DFT results

InGaZnO4 quenched into the amorphous state at 270 K ps⁻¹, O atom (neighbours Ga at 1.88 Å (which has 4 O), Ga at 1.92 Å (4 O), In at 2.23 Å (4 O); 2.97 Å from the defect) at an O vacancy holding one H (charge 0; as H on metal; the missing O was bonded to 1 In and 2 Ga; nearest metals Ga at 1.7 Å, Ga at 1.7 Å, Zn at 2.9 Å, In at 3.4 Å and Zn at 3.5 Å)
functional: LAK on r2SCAN geometries
remark: a learned potential made the glass; this form is never the stable one in HSE06
atomic s spin population ρ_s in the PAW sphere: 0.006 electrons
on-site p spin magnetisation within the PAW radius: 0.056 electrons